We ran r2SCAN+rVV10 on Nd2(C2O4)3·6H2O(001) (P-1) (outermost layer H, subsurface CO) and found that its workfunction is 2.4 eV.
We ran r2SCAN on TbMnSi(001) (P4/nmm) (outermost layer Tb, subsurface Si) and found that its workfunction is 2.7 eV.
When NdCo2B2(001) (I4/mmm) (outermost layer B, subsurface 2 Co) is calculated with r2SCAN, the workfunction is 5.5 eV.
When Ni2TaAl(100) (Fm-3m) (outermost layer TaAl, subsurface 2 Ni) is calculated with r2SCAN, the workfunction is 4.2 eV.
We ran r2SCAN on the (010) surface of Ho2NiSn6 (Cmmm) (ending in 2 Sn over Ni) and found that its workfunction is 4.4 eV.
When LaBi3Mn4O12(100) (Pm) (outermost layer 2 O, subsurface O, LaBiMn2, O, 2 O, 2 O and O) is calculated with r2SCAN, the workfunction is 4.2 eV.
When the (111) surface of Mn2VGa (Fm-3m) (ending in Mn over Ga) is calculated with r2SCAN, the workfunction is 3.3 eV.
We ran r2SCAN on MoNi3(010) (Pmmn) (outermost layer MoNi, subsurface 2 Ni) and found that its workfunction is 4.2 eV.